First-principles data

PBEsol on HSE06 geometries gives a pair made of substitutional titanium on the aluminum site and substitutional oxygen on the nitrogen site (Ti_{Al}–O_{N}) in wurtzite aluminum nitride [P6₃mc, hexagonal] (charge +1, spin 1/2, about Cs symmetry, nucleus: Al with 4 N at 1.87 to 1.90 Å, 3.16 Å from the atom with the most spin, mean of 2 alike) a quadrupole coupling eQVzz/h of ²⁷Al of -2.18 MHz and a net spin on the atom (in its Voronoi cell) of 0.005 electrons.